Simulation summary

HISS predicts that Au3CoNi2O6 (C2/m) (remark: not the ground state; doubtful: the cell and its end members may not have kept one structure) has an AuCoO2–AuNiO2 mixing energy (R-3m endmembers as reference) of -40.16 meV atom⁻¹.